Computed values

Ga4As3N [Pm-3m] was studied in r²SCAN, where its mean atomic volume equals 16.9 A^3/atom. Within GAM, the La2RhPtP2 (11-20) surface [P-6m2, hexagonal] (t_film = 4.1 Å) (remark: doubtful: it includes the strain energy of another functional's geometry) is found to have a surface energy of 0.96 J m-2. Within r²SCAN, a neutral vacant W site (next to 2 Mo, 1 Nb and 5 W) in NbW5Mo2 [C2/m, monoclinic] (24-atom supercell) is found to have a mean radial shift ⟨Δr⟩ of the defect's first neighbours (negative if inward) of -0.019 angstrom and a maximum displacement of a host atom from its unrelaxed position of 0.076 angstrom. Within HSE06, a neutral vacant Co site in YCo4Ni8 [C2/m, monoclinic] (26-atom supercell) is found to have a DOS near E_F (about ±0.4 eV) of 0.286 states/eV per atom, a spin polarization P close to the Fermi level of -15.31 %, a cell spin magnetic moment of 25.18 μB and a highest spin magnetic moment among all atomic sites of 2.193 μB. Within HSE06, Re substituting for Cu in stannite Cu2ZnGeSe4 [I-42m] (1 in 8) (remark: doubtful) is found to have a cell spin magnetic moment of 0.250 μB and a highest spin magnetic moment among all atomic sites of 0.019 μB. Within SevenNet-l3i5 (machine-learned potential), V2CoPd [P4/mmm, tetragonal] is found to have a mean atomic volume of 12.9 A^3/atom. The (001) surface of NaBH4 [P42/nmc] (11.6 Å film) was studied in TPSS, where its calculated bandgap equals 6.31 eV. Within HSE06, the MgRuO4 (001) surface [P2/c, monoclinic] (t_film = 7.6 Å) (remark: doubtful) is found to have an electron affinity of 5.98 eV. Within LDA, a neutral vacant Te site (4-fold site) in BaMo6Te8 [R-3, rhombohedral] (30 atoms per supercell, pure elements as reference) (remark: doubtful: it includes the strain energy of another functional's geometry) is found to have a ΔE_f of 3.24 eV. Within PBEsol, CaZnCl4 [I41/a] (remark: doubtful) is found to have a hole conductivity effective mass (directional harmonic mean) of 1.522 m_0. Within HSE06, Mg2Pb5S4Se3 [Cm] is found to have a calculated largest energy gap near the Fermi level of 0.814 eV and a calculated HOMO-LUMO energy gap ΔE_HL of 0.814 eV. Y4RuCu3 [P4/mmm, tetragonal] was studied in PET-OMat-S (machine-learned potential), where its minimum optical phonon frequency ω_min at the Γ point (imaginary modes negative) equals 53.13 1/cm.